EAM (force field) gives Pt4Ni5 (space group C2/m) a bulk modulus B_0 of 209 GPa.
DFT-PBEsol gives Hf3Cu (space group P4/mmm) a bulk modulus B_0 of 124 GPa.
SevenNet-l3i5 (machine-learned potential) predicts that Ga3Mn8Ge (space group Amm2, no. 38) has a bulk modulus B_0 of 166 GPa.
DFT-PBEsol gives Ag2BeI4 (space group I-42m, no. 121) a bulk modulus B_0 of 18 GPa.
DFT-PBEsol gives WMo10 (space group C2/m) a bulk modulus B_0 of 284 GPa.
DFT-PBEsol gives Zn3Ag3Mg (space group P63/m, no. 176) a bulk modulus B_0 of 96 GPa.
DFT-PBEsol predicts that GdSbO4 (space group P2/c, no. 13) has a bulk modulus B_0 of 130 GPa.
DFT-PBEsol gives AlCuNiNb (space group I-4m2, no. 119) a bulk modulus B_0 of 184 GPa.